HfO₂ (100) surface (space group #29), 7.8 Å film; DFT (LDA) (remark: doubtful: it includes the strain energy of another functional's geometry); surface energy σ: 1.93 J m-2